Within r2SCAN+U, CsF8Rb2U (I-4m2) is found to have a cell volume per atom of 20.3 Å³ per atom.
Cs2B12Cl12 (R-3) was studied in DFT-r2SCAN, where its cell volume per atom equals 23.5 Å³ per atom.